DFT results

| crystal | symmetry | system | functional | remark | result |
|---|---|---|---|---|---|
| β-Si3N4(0001) with 6.0 F and 6.0 NH per nm² | - | recoil ejection of SiF from the surface, kick 50° from the outward normal at a random open azimuth to the group SiF as a whole, which has 3 Si-N bonds to the surface and whose Si lies 1.28 Å below the highest atom, 1.50 nm² cell at 0 K | RPBE on r²SCAN geometries | not checked against measurements | unrelaxed binding energy of SiF (cost of removal as a neutral unit, all atoms fixed) 11.87 eV |
| α-cristobalite SiO₂(101) surface with 4.9 single silanol groups/nm² | - | reaction O-Sn(OMe)3* + H2O → O-Sn(OH)(OMe)2* + MeOH (co-reactant's ligand exchange; following O-H* + Sn(OMe)4 → O-Sn(OMe)3* + MeOH; the grafted Sn is bonded to one O and one OH of the surface), computational cell spanning 1.63 nm^2 | r²SCAN+rVV10 | - | ε_HOMO of the starting slab relative to the vacuum level -6.70 eV; E_LUMO − E_vac of the slab before reaction -2.82 eV; transition-state shift in the cell's outward dipole with respect to the surface before the reaction step 0.21 e Å |
| beta-Ga2O3 | C2/m | Fe on Ga's site next to Ge on Ga's site, charge 0, spin 2, on the Ga site with 4 O at a mean 1.84 Å and the Ga site with 6 O at a mean 2.00 Å, about C1 symmetry, nucleus: O with 3 Ga at 1.84 to 2.02 Å and 1 Fe at 2.19 Å, 2.19 Å from the atom with the most spin | r²SCAN on HSE06 geometries | the sign means little, as η is near 1 | e²qQ/h for ¹⁷O 3.18 MHz |
| wurtzite aluminium nitride | - | B atom occupying an Al lattice site paired with a N interstitial (B_Al–Nᵢ), charge 0, spin 1/2, about Cs symmetry, nucleus: N with 1 N at 1.36 Å, 1 B at 1.51 Å and 3 Al at 2.07 to 2.29 Å, part of the defect and with the most spin | HSE06 | - | integrated p spin density inside the atomic PAW sphere 0.396 electrons |
| the gas-phase dissociation SbH2(NEt2)⁺ → SbH(NEt2)⁺ + H | - | - | ωB97M-V//ωB97X-D3(BJ) | not checked against measurements; the ion is at best metastable | E_diss at 0 K 1.85 eV |
| Si-Si bond cleavage in SiH₂(SiH₃)-SiH₃ (a cluster model of silicon) by F⁻ in aqueous solution | - | 6 additional explicit water molecules, 1 M etchant, associative mechanism | B3LYP-D4/C-PCM | this method missed its lab check | ΔG at 25 °C from the lower to the upper of the two points defining the ωB97M-V barrier 118.7 kJ mol⁻¹ |
| CuInP₂S₆-type monolayer of AgSbP₂Se₆ | - | downward dipole, relaxed starting from a polar structure | LDA | the same calculation in r2SCAN+rVV10 missed its lab check | signed offset of the mobile cation above the layer's midplane 0.561 Å |
| amorphous WO3 | - | reaction W-O + HCl → W-Cl + H-O of one molecule with one W-O bond, at one 1.81 Å bond picked as typical, with the attacked W bonded to 4 O, and the leaving O to 2 W at an angle of 124° to the bond | rev-vdW-DF2 on r²SCAN+rVV10 geometries | barely checked against measurements; a learned potential made the glass; its cells are open ones, with large voids; probably about 0.2 eV too low, to judge by coupled cluster on molecules; the search is unsure in glasses with a metal; the attacked bond doesn't fully break | E_TS (vs. free gas + empty glass) 0.60 eV; ΔE‡ relative to the molecule's lowest minimum beside the bond 1.08 eV |
| reaction Al(CH3)* → Al* + CH3* on Al/Rh-terminated RhAl(110) precovered with 4.0 Cl per nm² | - | periodic surface cell of 1.01 square nanometres | r²SCAN+rVV10//rev-vdW-DF2 | the same calculation in rev-vdW-DF2 missed its lab check on clean surfaces' barriers; the layer rearranges into a higher form than its reference, and a lower one may exist; an adsorbed state may be short-lived; the barrier may be too high, as the path starts above the reactants' lowest state | E_a,rev (from separately adsorbed products) 0.30 eV |
| diamond cubic elemental silicon | Fd3̄m, no. 227 | substitutional As atom paired with a substitutional Te atom (As_Si–Te_Si), lowest-energy configuration for each charge state | HSE06 | the pair may not be bound; a charge isn't stable at this strain | thermodynamic transition level +2/+1 above the valence band edge for -2% biaxial strain on (001), in the most stable defect orientation -0.080 eV; thermodynamic transition level +2/+1 above the valence band edge for +2% biaxial strain on (001), in the most stable defect orientation -0.082 eV; thermodynamic transition level (+2/+1) relative to the valence band maximum, uniaxial stress along [110] giving -1% strain, energetically preferred orientation -0.028 eV |
| Ga_As defect near the Al₂O₃/In₀.₅Ga₀.₅As(001) interface with cation termination | - | cation-terminated In₀.₅Ga₀.₅As(001)/Al₂O₃, lower face, interface 2, 0.7 Å inside the In₀.₅Ga₀.₅As, 2 Ga + 2 In site coordination | HISS | one site in one model; includes a wider rearrangement of the stack; the defect moves or rebonds away from this site; not converged with the cell's size; its depth differs with its charge; the same calculation in HSE06 missed its lab check | effective correlation energy U (negative for negative-U behavior), charge state 0 0.68 eV |
| Rh atom dissolved interstitially in amorphous SnO₂ | - | q = +3 e, Fermi level in mid-gap, arithmetic mean over the global-minimum sites of the cells | PBEsol on r²SCAN geometries | not checked against measurements; a learned potential made the glass; charge or spin leaves the guest in some cells; this method may prefer other sites | solution energy with respect to elemental bulk Rh -2.06 eV; insertion energy relative to an isolated Rh atom -8.73 eV |
| ferroelectric orthorhombic hafnium(IV) oxide | - | Y atom occupying a Hf lattice site paired with an Y atom occupying a Hf lattice site (Y_Hf–Y_Hf), charge -1, spin 1/2, about C1 symmetry, nucleus: Hf with 7 O at 2.05 to 2.21 Å, 2.12 Å from the atom with the most spin | HSE06 | this charge is never the stable one; the electron may be partly the host's own; the isotropic part lacks core polarization | smallest-magnitude principal value of the ¹⁷⁷Hf hyperfine tensor -17.9 MHz; intermediate-magnitude principal value of the ¹⁷⁷Hf hyperfine tensor -18.2 MHz; hafnium-177 hyperfine interaction tensor eigenvalue farthest from zero -20.1 MHz |
| TaI₅ adsorbed on the Al-terminated (110) face of Al₃Ta after preadsorption of 3.6 CH₃CH(CH₂)CH₃ species per nm² | - | periodic surface cell of 1.4 square nanometres | r²SCAN+rVV10//rev-vdW-DF2 | the same calculation in rev-vdW-DF2 missed its lab check on clean surfaces; the layer rearranges into a higher form than its reference, and a lower one may exist | surface binding energy of the adsorbate, E_b (negative if bound) -0.66 eV |
| non-crystalline ZrO₂ layer over a non-crystalline Al₂O₃ underlayer | - | O atom (bonded to 3 Zr at 2.00 to 2.21 Å; 4.8 Å from the defect's centre; 2.4 Å into the amorphous ZrO2 from the interface) at interstitial H (charge -1; 4.0 Å into the amorphous ZrO2 from the interface) in a stack | PBEsol ΔSCF on HSE06 geometries | atoms' shifts narrowly missed their lab check; one small model of the interface; includes a wider rearrangement of the stack | O 1s core-level shift relative to the same atom in the defect-free structure -0.46 eV; O 1s core-level shift in the initial-state approximation, with respect to the same atom in the absence of the defect -0.48 eV; final-state contribution to the O 1s core-level shift relative to the same atom without the defect 0.02 eV |
| free-standing graphene with a divacancy and a single H atom | - | - | HSE06-D3(BJ) on r²SCAN+rVV10 geometries | r2SCAN+rVV10 missed the one such barrier measured; a trap on the path costs more to leave; only between two bound sites, not for getting free; leaving the opening costs more; partly strain, at r2SCAN+rVV10's lattice constant | energy barrier for passing through the sheet from the landing site 0.13 eV |
| cubic gallium monoarsenide | - | Si atom occupying an As lattice site paired with a Ga-site vacancy (Si_As–V_Ga), Q = -1, S = 1/2, point group ~Cs | HSE06 | this charge is never the stable one | N↑ − N↓ summed over all As atoms 0.86 electrons; N↑ − N↓ summed over all Ga atoms 0.14 electrons; N↑ − N↓ summed over all Si atoms 0.00 electrons |
| freestanding ZrO₂ membrane with (001) faces and 6 cation layers, derived from the polar oIII polymorph (Pca2_1) | - | polar c axis, 2 O replaced by NH per 27 Å² cell on each surface, faces labeled by the as-cut polarization | one-shot HSE06 on r²SCAN+rVV10 orbitals and geometries | not checked against measurements; the film left that phase as it relaxed, and what it became depends on the search; sensitive to the arrangement of H; the k-mesh can miss a band edge | EA (positive polar face) 1.16 eV; E_vac − E_CBM at the negative polar face 1.16 eV |
| In-Ga-Zn oxide (amorphous, 3:2:1 metal atomic ratio) | - | O atom (bonded to 2 Ga and 1 Zn; 3.57 Å from the defect) at an O vacancy (charge 0; the missing O was bonded to 1 In, 2 Ga and 1 Zn; nearest metals Ga at 1.8 Å, In at 1.8 Å, Zn at 2.5 Å, Ga at 2.5 Å and Ga at 3.5 Å) | r2SCAN | such values missed their lab check; a learned potential made the glass | C_Q(¹⁷O) 3.75 MHz; electric-field-gradient (EFG) asymmetry η 0.43 |
| a 2-atom Sb cluster on bare Ge(100), with buckled dimers (p(2×2)) | - | lowest form found, unreacted with the surface | rev-vdW-DF2 | the same calculation in r2SCAN+rVV10 missed its lab check; may include a change of the surface itself; the intact adatom is only metastable; a cluster changed between flat and heaped in this method | −E_form per atom of the adsorbed cluster, relative to isolated adatoms (positive = stable) 0.38 eV; dissociation energy for loss of one atom as an isolated adatom 0.75 eV |
| In-Ga-Zn oxide (amorphous, 2:1:2 metal atomic ratio) | - | Zn atom (bonded to 4 O; 3.67 Å from the defect) at an O vacancy (charge +2; the missing O was bonded to 1 In, 1 Ga and 2 Zn; nearest metals Ga at 2.1 Å, Zn at 2.4 Å, In at 2.6 Å, Zn at 2.8 Å and In at 3.1 Å) | r2SCAN | not checked against measurements; a learned potential made the glass; includes a lasting rearrangement of the glass; without the cell's charged background, about 0.2 eV higher per unit of positive charge; with the core hole its sign may differ | initial-state Zn 1s core-level binding energy shift relative to the Zn average in the defect-free film 0.53 eV; initial-state chemical shift of the Zn 1s XPS binding energy from the same atom's defect-free value 0.33 eV |
| the aqueous cleavage of the Si-N bond of SiF3-NHSiH3 (a cluster model of silicon nitride) by HF | - | 6 further explicit waters, etchant at 1 mol/L, associative path | LC-ωPBE-D3(BJ)/SMD//B3LYP-D4 | this method missed its lab check | G_rel of the 3rd intermediate (adduct, T = 25 °C, zero at isolated reactants) -54.7 kJ mol⁻¹; ΔG‡ of TS4 measured from the separated reactants at 25 °C (Si–N scission and H transfer) -13.1 kJ mol⁻¹; Gibbs free energy of the product complex relative to the separated reactants at 25 °C -52.6 kJ mol⁻¹ |
| polar orthorhombic Hf₀.₅Zr₀.₅O₂ (S.G. 29, Pca21), 3.12% O site vacancies, uncompensated | - | Hf₁₆Zr₁₆O₆₂ SQS (one configuration), (001) film, in-plane strain -2% biaxial, single domain, long axis labelled 1, polarization axis labelled 3 with its sense taken from the fluorite parent | r²SCAN+rVV10 | not checked against measurements | elastic modulus C44 96 GPa; elastic modulus C55 105 GPa; elastic modulus C66 152 GPa |
| anatase (titanium(IV) oxide) | - | Al atom occupying a Ti lattice site paired with a N atom occupying an O lattice site (Al_Ti–N_O), charge +4, C1 symmetry, local vibrational mode: the 2nd highest of 4, an asymmetric O-N-O stretch | r2SCAN | its lab check passed, but had no case like this; the structure may be metastable in r2SCAN | harmonic wavenumber 1250 1/cm; harmonic vibrational frequency with the defect's ¹⁴N replaced by ¹⁵N 1224 1/cm; ¹⁸O-labelled mode wavenumber in the harmonic approximation (label replacing one ¹⁶O at 1.27 Å from the N of the defect) 1231 1/cm |
| (101̄4) CoCl₂ with one additional CoCl₂ unit | - | reaction Co(THF)* + 2 Cl* → CoCl2(THF)(g) at the added Co atom (originally bonded to 4 Cl), in-plane supercell area: 1.49 nm2 | r²SCAN+rVV10 | not checked against measurements | E_des of the etch product 1.76 eV |
| bare (100) face of TiN | - | F atom (bonded to C, and to Ti of the surface; one of 2 alike) of intact adsorbed CF2, at a coverage of 0.86/nm² | PBEsol ΔSCF on r²SCAN+rVV10 geometries | not checked against measurements | F 1s BE shift (after adding the work function of the surface without adsorbates, reference: F attached to C in CF₂ vapor) -6.28 eV |
| the gas-phase protolysis Ir(acac)3 + HI → Ir(acac)2I + Hacac | - | Hacac: acetylacetone (enol), acac: acetylacetonate | ωB97X-D3(BJ) | - | length of the newly formed Ir–I bond in the first product 2.52 Å; Mayer bond order (MBO) of the newly formed Ir–I bond in the first product 1.07; Ir Hirshfeld charge (first product) 0.31 e; d(H–O) of the new bond in the second product 1.01 Å; Mayer bond order of the new H-O bond in the second product 0.86 |
| third transition state of the Si-O cleavage reaction in the aqueous etching of SiO₂ by HF (modeled with the Si(OH)₂F-OSiH₃ cluster) | - | 4 further explicit waters, etchant at 1 mol/L, associative path; at this point: Si-O breaks | B3LYP-D4/C-PCM | - | internuclear distance of the scissile Si–O bond to the leaving group 2.182 Å; imaginary frequency magnitude 129 1/cm |
| otherwise H-passivated 4H-SiC(0001) | - | reaction PH3(g) → PH2* + H* (dissociative adsorption) at two neighbouring top atoms (bare Si and bare Si), 0.98 nm² simulation cell | ωB97M-V//r²SCAN+rVV10 | r2SCAN+rVV10 missed its lab check on barriers; a spin crossing wasn't calculated; its electronic state is in doubt | apparent activation energy (TS relative to the separated reactants) -1.20 eV |
| Co_Mo + H adatom pair in a suspended 2H-MoS₂ monolayer | - | - | HSE06 | a hybrid suits the metal reservoir poorly; a lower bound, as the guest's own compounds aren't counted; not checked against measurements | energy to form the neutral defect at the Mo-rich limit, taking Co from its hcp phase and H from gaseous H₂ 4.04 eV; energy to form the neutral defect at the S-rich limit, taking Co from its hcp phase and H from gaseous H₂ 1.12 eV |
| VN | P-6m2 | Mn on V's site | RPBE on r²SCAN geometries | - | local magnetic moment on Mn 1.07 μB |
| Si-Si back-bond oxidation of edge SiH₂-Si on an H-saturated Si10 cluster mimicking a (100) silicon face, by H₂O₂ and HCl in water | - | 3 additional explicit water molecules, 1 M preassociated etchant, single-step oxidation | r²SCAN-D4/SMD//B3LYP-D4 | this method missed its lab check; the change with temperature is unreliable; another saddle is lower in this method | log10(k_Eyring/s⁻¹) per bond at 80 °C with 1 mol/L pre-associated etchant -3.8 |